DFT results

| Compound | System | Theory | Remark | Result |
|---|---|---|---|---|
| GaN | calcium replacing gallium, charge 0, spin 1/2, about Cs symmetry, nucleus: N with 3 Ga at 1.96 to 1.98 Å and 1 Ca at 2.26 Å, with the most spin | HSE06 | - | principal component of A(¹⁴N) with the smallest absolute value -8.03 MHz; ¹⁴N principal hyperfine coupling constant (middle by magnitude) -8.08 MHz; largest-magnitude principal component of the nitrogen-14 hyperfine interaction 100 MHz; core-polarization contribution to the ¹⁴N isotropic hyperfine coupling constant -36.7 MHz |
| clean Au(111) | ordered monolayer of the carboxylic acid C13H10O2 (R-COOH → RCOO* + ½ H2, R = biphenyl-4-yl), packing density 3.92 molecules/nm², 2 per supercell | BEEF-vdW on rev-vdW-DF2 geometries | not checked against measurements; without the herringbone reconstruction | ΔE_rxn per molecule (vs uncoated surface + gas, negative if favourable) 0.09 eV; surface work function prior to functionalisation 5.39 eV |